{"compound": "Ge(111) surface with each topmost Ge atom bonded to one H atom", "system": "etch step (*Ge)3GeH + H2(g) → (*Ge)2GeH2 + *GeH (H2 breaking the Ge-Ge back bond), simulation box with 1.25 nm² in-plane area", "method": "transition-state theory on r2SCAN+rVV10", "remark": "this method missed its lab check on barriers", "log₁₀ of the barrier-crossing rate (s⁻¹ per free site) from the gas phase at 25 °C and 1 Torr": -41.9, "log₁₀ of the barrier-crossing rate (s⁻¹ per free site) from the gas phase at 250 °C and 1 Torr": -21.9, "log₁₀ of the barrier-crossing rate (s⁻¹ per free site) from the gas phase at 600 °C and 1 Torr": -11.3}
{"compound": "Si(001)-(2×1) with H on the surrounding sites and one subsurface P atom right under the reaction site", "system": "reaction Ge2H6(g) → GeH3* + GeH3* (dissociative adsorption) at the two atoms of one dimer (bare Si and bare Si), slab model with a 2.36 nm² lateral cell", "method": "transition-state theory on r2SCAN+rVV10", "remark": "this method missed its lab check on barriers; a lower path may exist", "log10 r (r in s⁻¹ per free site), from the gas phase at 1 Torr and 400 °C": 0.3, "log10 r (r in s⁻¹ per free site), from the gas phase at 1 Torr and 600 °C": 0.8, "log10 r (r in s⁻¹ per free site), from the gas phase at 1 Torr and 800 °C": 1.1, "log10 r (r in s⁻¹ per free site), from the gas phase at 1 Torr and 1000 °C": 1.4, "log10 of the rate constant in s⁻¹ from the adsorbed state at 400 °C": 8.3, "log10 of the rate constant in s⁻¹ from the adsorbed state at 600 °C": 9.3}